Simulation summary

orthorhombic K$_{5}$AsS$_{4}$Br$_{2}$ (space group Amm2) | r²SCAN with independent particles and HSE06's gap, where absorption reaches 1 per μm (remark: 0.50 eV above the gap) | photon energy at α = 1 × 10⁴ cm⁻¹: 3.88 eV
orthorhombic PdPS (space group Pbcn), gap: HSE06, wavelength: 1550, thickness: 500 | r²SCAN with independent particles and HSE06's gap, where absorption reaches 1 per μm (remark: by direct transitions alone, 0.20 eV above the indirect gap) | photon energy at α = 1 × 10⁴ cm⁻¹: 2.00 eV
α-BiB3O6 (space group C2) | r²SCAN with independent particles and HSE06's gap, where absorption reaches 1 per μm (remark: by direct transitions alone, 0.38 eV above the indirect gap) | photon energy at α = 1 × 10⁴ cm⁻¹: 5.81 eV
As4Se3S3 (space group Pmc21) | r²SCAN with independent particles and HSE06's gap, where absorption reaches 1 per μm (remark: by direct transitions alone, 0.09 eV above the indirect gap) | photon energy at α = 1 × 10⁴ cm⁻¹: 1.34 eV
tetragonal Cu$_{4}$TiSe$_{4}$ (space group I-42m) | r²SCAN+rVV10 with independent particles and HSE06's gap, where absorption reaches 1 per μm (remark: by direct transitions alone, 0.38 eV above the indirect gap) | photon energy at α = 1 × 10⁴ cm⁻¹: 2.47 eV
CdTi2O5 (space group Cmcm), gap: HSE06, wavelength: 589, thickness: 500 | r²SCAN with independent particles and HSE06's gap, where absorption reaches 1 per μm | photon energy at α = 1 × 10⁴ cm⁻¹: 4.88 eV
cubic MgMo$_{2}$O$_{4}$ (space group Fd-3m) | r²SCAN+U with independent particles and r²SCAN+U's gap, where absorption reaches 1 per μm (remark: by direct transitions alone, 0.42 eV above the indirect gap) | photon energy at α = 1 × 10⁴ cm⁻¹: 3.62 eV
KScW2O8 (space group C2/m) | r²SCAN with independent particles and HSE06's gap, where absorption reaches 1 per μm (remark: by direct transitions alone, 0.16 eV above the indirect gap) | photon energy at α = 1 × 10⁴ cm⁻¹: 4.95 eV
monoclinic Mg$_{2}$Hg$_{2}$TeSe$_{3}$ (space group C2), gap: HSE06, wavelength: 1064, thickness: 500 | r²SCAN with independent particles and HSE06's gap, where absorption reaches 1 per μm | photon energy at α = 1 × 10⁴ cm⁻¹: 1.70 eV
stannite-type Cu₂GeS₄Zn | r²SCAN with independent particles and HSE06's gap, where absorption reaches 1 per μm | photon energy at α = 1 × 10⁴ cm⁻¹: 1.74 eV
trigonal Ti$_{2}$SnO$_{6}$ (space group P-31m), gap: HSE06, wavelength: 589, thickness: 500 | r²SCAN with independent particles and HSE06's gap, where absorption reaches 1 per μm (remark: by direct transitions alone, 0.70 eV above the indirect gap) | photon energy at α = 1 × 10⁴ cm⁻¹: 4.11 eV
Sc6NpO12 (space group R-3) | an independent-particle absorption spectrum (r²SCAN, shifted to HSE06's gap) (remark: 0.72 eV above the gap) | photon energy at α = 1 × 10⁴ cm⁻¹: 4.74 eV
orthorhombic Al$_{2}$Mo$_{3}$O$_{12}$ | r²SCAN with independent particles and HSE06's gap, where absorption reaches 1 per μm (remark: by direct transitions alone, 0.10 eV above the indirect gap) | photon energy at α = 1 × 10⁴ cm⁻¹: 5.39 eV
monoclinic Ga$_{8}$O$_{5}$(BO$_{4}$)(BO$_{3}$)$_{3}$ (space group Cm) | r²SCAN with independent particles and HSE06's gap, where absorption reaches 1 per μm (remark: 1.05 eV above the gap) | photon energy at α = 1 × 10⁴ cm⁻¹: 5.87 eV
YMoO3 (space group Pnma) | r²SCAN+U with independent particles and r²SCAN+U's gap, where absorption reaches 1 per μm | photon energy at α = 1 × 10⁴ cm⁻¹: 3.46 eV
monoclinic CuHgInTe$_{3}$ (space group Cm) | r²SCAN with independent particles and HSE06's gap, where absorption reaches 1 per μm | photon energy at α = 1 × 10⁴ cm⁻¹: 0.78 eV
orthorhombic LiCaAs (space group Pnma) | an independent-particle absorption spectrum (r²SCAN, shifted to HSE06's gap) (remark: 0.54 eV above the gap) | photon energy at α = 1 × 10⁴ cm⁻¹: 2.37 eV
orthorhombic KGdCuO$_{3}$ (space group Immm) | r²SCAN+U with independent particles and r²SCAN+U's gap, where absorption reaches 1 per μm (remark: by direct transitions alone, 0.58 eV above the indirect gap) | photon energy at α = 1 × 10⁴ cm⁻¹: 2.09 eV
cubic ZnMnFe$_{4}$O$_{8}$ (space group F-43m) | r²SCAN+U with independent particles and r²SCAN+U's gap, where absorption reaches 1 per μm (remark: 0.47 eV above the gap) | photon energy at α = 1 × 10⁴ cm⁻¹: 1.80 eV
tetragonal KInTe$_{2}$ (space group I4/mcm) | an independent-particle absorption spectrum (r²SCAN+rVV10, shifted to HSE06's gap) (remark: by direct transitions alone, 0.79 eV above the indirect gap) | photon energy at α = 1 × 10⁴ cm⁻¹: 2.51 eV
cubic Gd$_{2}$Zr$_{2}$O$_{7}$ (space group Fd-3m), gap: HSE06, wavelength: 589, thickness: 500 | r²SCAN with independent particles and HSE06's gap, where absorption reaches 1 per μm (remark: by direct transitions alone, 0.67 eV above the indirect gap) | photon energy at α = 1 × 10⁴ cm⁻¹: 5.26 eV
orthorhombic Sr$_{2}$CdP$_{2}$ (space group Cmc2$_{1}$) | r²SCAN with independent particles and HSE06's gap, where absorption reaches 1 per μm | photon energy at α = 1 × 10⁴ cm⁻¹: 1.83 eV
triclinic GdAl$_{22}$O$_{34}$ (space group P-1) | r²SCAN with independent particles and HSE06's gap, where absorption reaches 1 per μm (remark: by direct transitions alone, 0.13 eV above the indirect gap) | photon energy at α = 1 × 10⁴ cm⁻¹: 1.62 eV
Lu2Mo3O12 (space group Pbcn) | r²SCAN with independent particles and HSE06's gap, where absorption reaches 1 per μm (remark: by direct transitions alone, 0.09 eV above the indirect gap) | photon energy at α = 1 × 10⁴ cm⁻¹: 5.57 eV